{"compound": "NbRb2Cl6", "space_group": "No. 225", "method": "r2SCAN+D3(BJ)-ATM", "density of states within about 0.4 eV of the Fermi level [states/eV per atom]": 0.792}
{"compound": "LaCu2Ag2Si2", "space_group": "P2/m", "method": "DFT-r2SCAN", "density of states within about 0.4 eV of the Fermi level [states/eV per atom]": 0.327, "energy of mixing from LaAg4Si2 and LaCu4Si2 in the Cmmm structure [meV/atom]": 44.30}
{"compound": "SnNiRhLaSb", "space_group": "No. 129", "method": "AM05", "density of states within about 0.4 eV of the Fermi level [states/eV per atom]": 0.606}
{"compound": "CoIr2V", "space_group": "No. 123", "method": "AM05", "density of states within about 0.4 eV of the Fermi level [states/eV per atom]": 0.747}
{"compound": "NiAs-type ScTe", "space_group": "No. 194", "system": "Ti_Sc, 1 out of 18", "method": "DFT-r2SCAN", "density of states within about 0.4 eV of the Fermi level [states/eV per atom]": 0.738, "spin polarisation near the Fermi level [%]": 1.65, "net spin moment of the cell [μB]": 1.828, "largest spin moment on one atom [μB]": 1.531}
{"compound": "ZnY4Se3", "space_group": "No. 139", "system": "S_Se (site 1 of 2), 1 out of 12", "method": "HISS", "density of states within about 0.4 eV of the Fermi level [states/eV per atom]": 0.344}
{"compound": "ZrGa2-type Al2Ti", "method": "DFT (LDA)", "density of states within about 0.4 eV of the Fermi level [states/eV per atom]": 0.499}
{"compound": "GaAl5Ni4Pt2", "space_group": "No. 107", "system": "far configuration", "method": "DFT-r2SCAN", "density of states within about 0.4 eV of the Fermi level [states/eV per atom]": 0.391, "interaction energy of the pair (negative for attraction) [eV]": 0.173}
{"compound": "Al2MnV", "space_group": "No. 123", "system": "Al_V^{×}, 32-atom supercell", "method": "DFT-r2SCAN", "remark": "doubtful", "density of states within about 0.4 eV of the Fermi level [states/eV per atom]": 0.492, "spin polarisation near the Fermi level [%]": -22.72, "net spin moment of the cell [μB]": 24.44, "largest spin moment on one atom [μB]": 3.096}
{"compound": "InPt3La2Ge4", "space_group": "No. 115", "system": "Ge_Pt^{×} (5-fold site), 30-atom supercell", "method": "DFT-HSE06", "density of states within about 0.4 eV of the Fermi level [states/eV per atom]": 0.228}
{"compound": "Ru5Co", "space_group": "P-3m1", "method": "DFT (LDA)", "density of states within about 0.4 eV of the Fermi level [states/eV per atom]": 0.962, "spin polarisation near the Fermi level [%]": -2.55, "largest spin moment on one atom [μB]": 0.954}
{"compound": "InSe", "space_group": "Pmmn", "method": "DFT (LDA)", "density of states within about 0.4 eV of the Fermi level [states/eV per atom]": 0.187}
{"compound": "Pt5Ta3", "space_group": "No. 65", "method": "v2-sregTM", "density of states within about 0.4 eV of the Fermi level [states/eV per atom]": 0.663}
{"compound": "Rh3WMg2", "space_group": "No. 123", "method": "DFT-r2SCAN", "density of states within about 0.4 eV of the Fermi level [states/eV per atom]": 0.578}
{"compound": "Cu4Ca3Sr", "space_group": "No. 156", "system": "Ta_Ca (site 3 of 3), 1 out of 12", "method": "DFT-PBEsol", "density of states within about 0.4 eV of the Fermi level [states/eV per atom]": 0.692}
{"compound": "HfTi6SiC4", "space_group": "P-6m2", "system": "neutral C vacancy (site 2 of 2), 48-atom cell", "method": "DFT-HSE06", "density of states within about 0.4 eV of the Fermi level [states/eV per atom]": 0.363}
{"compound": "Sn2GaPd9", "space_group": "No. 123", "system": "Zn_Pd (site 4 of 4), Zn doping level: 11.1%", "method": "DFT-r2SCAN", "density of states within about 0.4 eV of the Fermi level [states/eV per atom]": 0.283}
{"compound": "SnGaIr2Sr", "space_group": "No. 67", "system": "Pb_Sn, 1 out of 6", "method": "DFT-PBEsol", "density of states within about 0.4 eV of the Fermi level [states/eV per atom]": 0.445}
{"compound": "Ag3Au2Mg4", "space_group": "No. 164", "system": "Cd_Ag (14-fold site), 1 out of 12", "method": "DFT-r2SCAN", "remark": "doubtful", "density of states within about 0.4 eV of the Fermi level [states/eV per atom]": 0.250}
{"compound": "Ca3Cu2Ga9", "space_group": "Immm", "method": "DFT-HSE06", "density of states within about 0.4 eV of the Fermi level [states/eV per atom]": 0.202}
{"compound": "CoGdC2", "space_group": "No. 9", "method": "DFT-PBEsol", "density of states within about 0.4 eV of the Fermi level [states/eV per atom]": 0.349, "spin polarisation near the Fermi level [%]": 4.59, "largest spin moment on one atom [μB]": 6.900}
{"compound": "W6Se3S", "space_group": "No. 38", "method": "rVV10", "density of states within about 0.4 eV of the Fermi level [states/eV per atom]": 0.837}
{"compound": "TiHfTe6", "space_group": "No. 1", "method": "rev-vdW-DF2", "density of states within about 0.4 eV of the Fermi level [states/eV per atom]": 0.378}
{"compound": "Cu4Nb5Si4", "space_group": "No. 87", "method": "SOGGA11", "density of states within about 0.4 eV of the Fermi level [states/eV per atom]": 0.351}
{"compound": "CoAl27Nb24", "space_group": "No. 166", "method": "BEEF-vdW", "density of states within about 0.4 eV of the Fermi level [states/eV per atom]": 0.587}
{"compound": "Sc8C3Se3O", "space_group": "No. 166", "system": "N_C, 1 out of 6", "method": "DFT-r2SCAN", "density of states within about 0.4 eV of the Fermi level [states/eV per atom]": 0.373}
{"compound": "BaPd6Ge4", "space_group": "P-6m2", "method": "SG4", "density of states within about 0.4 eV of the Fermi level [states/eV per atom]": 0.445}
{"compound": "SrMg6Ga2", "space_group": "P4/mmm", "system": "Al substituting for Mg (site 1 of 3), 1 in 24", "method": "HSE12s", "density of states within about 0.4 eV of the Fermi level [states/eV per atom]": 0.339}
{"compound": "Mo6SnPb", "space_group": "Pm-3", "method": "TM", "density of states within about 0.4 eV of the Fermi level [states/eV per atom]": 0.605}
{"compound": "SnGe3", "space_group": "Cmcm", "system": "neutral Sn vacancy, 32-atom cell", "method": "DFT-HSE06", "density of states within about 0.4 eV of the Fermi level [states/eV per atom]": 0.120}
{"compound": "mitrofanovite Pt3Te4", "method": "HSE12s", "density of states within about 0.4 eV of the Fermi level [states/eV per atom]": 0.267}
{"compound": "Ge3Si4C3", "space_group": "No. 8", "method": "DFT (LDA)", "density of states within about 0.4 eV of the Fermi level [states/eV per atom]": 0.138}